DFT results

When Cs2VOF5(1 0 0) (#107) (9.3-Å-thick slab) is calculated with GGA-PBEsol, the surface energy is 0.13 J/m2.
We ran r²SCAN on the (100) surface of Ti2Nb5Mo (I4/mmm) (11.4 Å film) and found that its surface energy is 2.17 J/m2.